compound & symmetry & theory & result \\
\hline
K2InCl3 & Pmmn & r²SCAN+SOC & valence spin splitting 0.00 meV; valence spin splitting coefficient α 0.00 eV Å; conduction spin splitting 0.00 meV; conduction spin splitting coefficient α 0.00 eV Å \\
Zr₂BSe & No. 166 & r2SCAN & quadrupole coupling size (B) 0.052 MHz; highest NQR line (B) 0.026 MHz; field gradient Vzz (Se) 3.36 ×10²¹ V/m²; field gradient's asymmetry (Se) 0.00 \\